First-principles data

[DFT-PBEsol] SiSn (Cm), +1% biaxial strain in the (010) plane: longest distance from Si to its first shell of neighbours = 2.713 Å, strain normal to the (010) plane = -0.632 %
[DFT-PBE] Fe4CoPt3 (I4/mmm), biaxially strained by +2.4% in the (001) plane: strain normal to the (001) plane = -2.888 %
[PBE0@PBE] HfSi2N4 (Cc), uniaxial ε_[100] = -3.6%, ε⊥ = 0: computed band gap = 3.85 eV
[RPBE] Ti3Co3Ge2Si (P-6): density of states within about 0.2 eV of the Fermi level = 0.774 states/eV per atom
[DFT-PBEsol] Y3Ru (Pnma), -3% equibiaxial strain in (001), other strain components zero: mean distance to the nearest neighbour = 2.707 Å, shortest distance from Y to its first shell of neighbours = 2.654 Å, longest distance from Y to its first shell of neighbours = 2.892 Å
[DFT-PBE] RuW2NbO8 (Cmmm), +4.5% uniaxial strain along [001] (remark: doubtful): density of states within about 0.4 eV of the Fermi level = 0.339 states/eV per atom
[rigid-ion Morse (force field)] Fe3AlO6 (R3), +1.6% axial strain in the [0001] direction: volume = 9.2 Å³/atom
[PET-OMat-S (machine-learned potential)] Hf2NbTiO8 (P-4m2): lowest optical phonon at the zone centre (negative if imaginary) = -87.78 cm⁻¹
[DFT (LDA)] MgGaAlSe4 (I-4): volume = 24.3 Å³/atom
[HSEsol] Mo2S3Se, free-standing 2D crystal (remark: doubtful): ionization energy = 5.99 eV
[DFT-PBE] HfS2, free-standing 2D crystal: electron affinity = 5.09 eV
[DFT-HSE06] C (Fd-3m): computed smallest direct gap = 6.976 eV; vs lab value: smallest direct gap = 7.4 eV (diamond, 300 K)
[DFT (LDA)] hexagonal NiSe (P63/mmc) (remark: doubtful: it includes the strain energy of another functional's geometry): energy relative to the P4/nmm structure = -44.52 meV/atom
[DFT-PBE] CoNi6Cu (P4/mmm) (remark: doubtful: it includes the strain energy of another functional's geometry): formation energy = 0.03 eV/atom
[MACE-MPA-0 (machine-learned potential)] NbWS4, free-standing 2D crystal, +1.6% in-plane biaxial strain (remark: without LO-TO splitting): highest zone-center phonon frequency = 377 cm-1
[DFT-r2SCAN] NaAlI4, free-standing 2D crystal: ionization energy = 6.14 eV
[MACE-MPA-0+D3(BJ) (machine-learned potential)] W2S3Se (P21/m): formation energy = -0.86 eV/atom
[DFT (LDA)] Ga3PAs2 (P3m1): hole mass (harmonic mean over directions) = 0.129 m_e
[DFT-r2SCAN] ZrTiP2Cl2, free-standing 2D crystal, +0.5% in-plane biaxial strain (remark: doubtful): ionization energy = 5.78 eV
[SevenNet-0 (machine-learned potential)] B2HfO5 (P21/c), +4.5% [001]/[010] shear strain: energy relative to the unstrained cell = 7.290 meV/atom, shear stress = 5.998 GPa
[TPSS] 1T-NbTe2 (P-3m1): density of states within about 0.2 eV of the Fermi level = 0.639 states/eV per atom, mean Fermi velocity = 4.648 10⁵ m/s
[DFT-PBEsol] wurtzite CdO (P63mc), biaxially strained by -2% in the (11-20) plane: energy relative to the unstrained cell = 2.684 meV/atom, mean in-plane stress, positive in tension = -1.170 GPa
[DFT-PBE] Mn6GaBi (P-6m2): net magnetic moment = 1.34 μB/atom
[r2SCAN+D4] Ga3Al2As4Sb (R3m): formation energy = -0.43 eV/atom
[DFT-PBEsol] Zr5Al2C3 (R-3m), biaxially strained by -4.5% in the (0001) plane: density of states within about 0.2 eV of the Fermi level = 0.401 states/eV per atom, energy relative to the unstrained cell = 74.70 meV/atom, mean in-plane stress, positive in tension = -16.66 GPa
[DFT-PBEsol] HfTi2VO8 (P2), +1.6% biaxial strain in the (010) plane, other dimensions held: largest spin moment on one atom = 0.721 μB, energy relative to the unstrained cell = 8.450 meV/atom, mean in-plane stress, positive in tension = 7.843 GPa
[DFT-PBEsol] KLaTa2O6 (P4/mmm): volume = 12.9 Å³/atom
[DFT-PBE] CrWMoC2 (R3m): formation energy = 0.03 eV/atom
[DFT-PBE] Ni4MgGe (P-6m2): computed band gap = 0.00 eV
[mBJ] ZnSnO2 (P4mm): computed smallest direct gap = 2.721 eV
[PET-MAD-S 1.6 (machine-learned potential)] SrRh2 (Fd-3m): volume = 18.9 Å³/atom
[DFT-PBE] BiFeO2S (P4mm) (remark: not the ground state): volume = 16.9 Å³/atom